Calculated properties

Crystal & Case & Method & Remark & Result \\
\hline
bare Cu(111) & reaction Al(iBu)3 → AlC8H18* + C4H8* + H* (in which further bonds part too; Al(iBu)3 = triisobutylaluminium), 1.48 nm² cell, gas at 10 Pa & transition-state theory on optB88-vdW//r²SCAN+rVV10 & r2SCAN+rVV10 missed its lab check on sticking probabilities; a lower path may exist; other bonds change too & log10 k$_{r}$ (reverse reaction, k$_{r}$ in s⁻¹) at 250 °C 1.6 \\
amorphous HfO2 with 6.7 OH per nm² & reaction [C4H9S]* + LaCp3 → C5H5* + [C4H9S]La(C5H5)2* (LaCp3 = tris(cyclopentadienyl)lanthanum) at a full inhibitor layer of butanethiol (bound by BuSH + OH* → C4H9S* + H2O; 3.3 per nm²), 1.19 nm² cell, gas at 10 Pa & transition-state theory on rev-vdW-DF2//r²SCAN+rVV10 & not checked against measurements; an unconfirmed saddle; in the adsorbed product the ligand only bridges to the surface; one patch of a glass that a learned potential made; with estimated vibrations & log10 k$_{r}$ (reverse reaction, k$_{r}$ in s⁻¹) at 250 °C 7.6 \\
bare TiN(100) & reaction RuO4 → RuO3* + O* at a full inhibitor layer of CF3COOH (bound by CF3COOH → C2O2F3* + ½ H2; 5.6 per nm²), 1.78 nm² cell, gas at 10 Pa & transition-state theory on optB88-vdW//r²SCAN+rVV10 & not checked against measurements; from a constrained structure, not a true saddle; other bonds change too; the inhibitors move aside, over an unknown barrier; the top is only an upper limit; the top may be a constrained point on the way into the layer; with estimated vibrations & log10 k$_{r}$ (reverse reaction, k$_{r}$ in s⁻¹) at 250 °C -1.2 \\
non-crystalline Al$_{2}$O$_{3}$ with 7.2 surface OH groups per square nanometer & reaction O-H* + MoO2(acac)2 → O-MoO2(acac)* + Hacac (MoO2(acac)2 = bis(acetylacetonato)dioxomolybdenum) at a full inhibitor layer of (dimethylamino)trimethylsilane (bound by SiMe3(NMe2) + H* → SiC3H9* + C2H7N; 2.7 per nm²), less one molecule per cell,, 1.11 nm² slab cell, gas phase at 10 Pa & transition-state theory on optB88-vdW//r²SCAN+rVV10 & not checked against measurements; one patch of a glass that a learned potential made; the slab has a lower form; with estimated vibrations & log10 k$_{r}$ (reverse reaction, k$_{r}$ in s⁻¹) at 250 °C 1.3; Arrhenius desorption energy E$_{des}$ of the gaseous product, T = 250 °C 0.93 eV; base-10 logarithm of the product desorption rate constant in s⁻¹ at 250 °C 9.0; log10 of the reactive sticking coefficient at 250 °C -0.3 \\